r²SCAN gives orthorhombic NaRhSi (space group Pnma, No. 62) a rigidity modulus of 42 GPa and an E-modulus of 112 GPa.
r²SCAN gives ScHfO2 (space group P-3m1) a rigidity modulus of 76 GPa and an E-modulus of 199 GPa.